Computed values

[r²SCAN+rVV10] α-cristobalite SiO2(101) surface with 4.9 single silanol groups/nm², reaction Mg-O-H* + LaCp3 → Mg-O-La(C5H5)2* + CpH (next cycle's ligand exchange; following O-H* + MgCp2 → O-Mg(C5H5)* + CpH and then O-Mg(C5H5)* + H2O → O-Mg(OH)* + CpH; the grafted Mg is bonded to two O and one OH of the surface), periodic cell with a 1.63 nm² cross section (remark: the reference surface relaxed to a lower form; the starting fragment isn't quite the equation's): new La-O bond length in the product = 2.39 Å